DFT results

Within optB86b-vdW, Na2ZnSn2S6 [Fdd2] is found to have a formation energy of -0.74 eV/atom. Within r²SCAN+D4, NaCl-type ytterbium monosulfide is found to have a formation energy of -2.50 eV/atom. In the lab, it shows a formation enthalpy of -97.9 kcal/mol, or -2.12 eV/atom (298 K).